First-principles data

## tetragonal Zn2SnS4 (No. 121)
r2SCAN results
optical dielectric constant calculated with r2SCAN: 5.67

## rhombohedral TlLuTe2 (No. 166)
r²SCAN+rVV10 results
calculated minimum vertical gap between the valence and conduction bands: 1.78 eV

## monoclinic AgGa2S3I (No. 8)
r²SCAN with spin-orbit coupling results
Rashba parameter at the conduction band minimum (r2SCAN): 0.14 eV Å
proportion of conduction band edge spin polarization along one axis, r2SCAN meta-GGA: 71 %
overall uniaxial spin fraction at the conduction band minimum in r²SCAN: 71 %
valley splitting Δv of the valence band edge at the r²SCAN level: 0.000 meV

## tetragonal SrAg2Ge2 (No. 139)
r2SCAN results
modulus of rigidity (G): 36 GPa
elastic modulus (E): 91 GPa